## Mg-Sn co-doped wurtzite GaN with 8.33% Mg and 8.33% Sn on the cation sites, fully relaxed, single Ga$_{40}$Mg$_4$Sn$_4$N$_{48}$ SQS
r2SCAN results
remark: not checked against measurements
lattice constant a: 3.226 Å
lattice constant c: 5.233 Å

## Lu-doped zinc-blende Al$_{0.75}$Sc$_{0.25}$N (8.33% of cations replaced), fully relaxed, single Al$_{32}$Sc$_{12}$Lu$_4$N$_{48}$ SQS
PBEsol results
remark: not checked against measurements
lattice constant a: 4.551 Å

## polar orthorhombic (Pca21) HfO$_2$ with La on 6.25% of the cation sites and Nb on 6.25% of the cation sites, (001) growth plane, -2% biaxial strain, disorder represented by a single quasi-random Hf$_{28}$La$_2$Nb$_2$O$_{64}$ supercell
LDA results
remark: not checked against measurements
lattice constant a: 5.099 Å
lattice constant b: 4.917 Å
lattice constant c: 5.112 Å

## polar orthorhombic Pca21 phase of ZrO$_2$ in which lanthanum replaces 6.25% of the cations, filling consecutive cation planes normal to c one at a time, and 1.56% of the oxygen atoms are removed for charge balance, unstrained Zr$_{30}$La$_2$O$_{63}$ supercell
LDA results
remark: not checked against measurements
lattice constant a: 5.224 Å
lattice constant b: 5.057 Å
lattice constant c: 5.071 Å

## polar orthorhombic (Pca21) HfO$_2$ with Te on 12.5% of the cation sites, fully relaxed, single Hf$_{28}$Te$_4$O$_{64}$ SQS
r²SCAN+rVV10 results
remark: not checked against measurements
lattice constant a: 5.289 Å
lattice constant b: 5.051 Å
lattice constant c: 5.058 Å

## wurtzite Al$_{0.75}$Sc$_{0.25}$N doped with 4.17% B on the cation sites, fully relaxed, single Al$_{34}$Sc$_{12}$B$_2$N$_{48}$ SQS
r2SCAN results
remark: not checked against measurements
lattice constant a: 3.203 Å
lattice constant c: 4.973 Å

## Mg-substituted polar orthorhombic HfO$_2$ with Mg on 6.25% of cation sites and 3.12% of the O sites vacant to compensate it, (001) growth plane, 0% biaxial strain, disorder represented by a single quasi-random Hf$_{30}$Mg$_2$O$_{62}$ supercell
r²SCAN+rVV10 results
remark: not checked against measurements
lattice constant a: 5.204 Å
lattice constant b: 5.024 Å
lattice constant c: 5.059 Å

## rutile TiO$_2$ with 2 La_Ti and 1 V_O per 8-f.u. cell, lowest-energy ordering identified, epitaxial (110) film strained biaxially by -2%, P1, parent rutile axes with a ≤ b
PBEsol results
remark: not checked against measurements; the rutile cell is probably only metastable; the rutile cell is partly reconstructed; for one orientation of the dopants
lattice constant a: 5.162 Å
lattice constant b: 5.176 Å
lattice constant c: 2.982 Å
volume per formula unit: 38.13 Å³
largest deviation of a cell angle from 90°: 16.2 degrees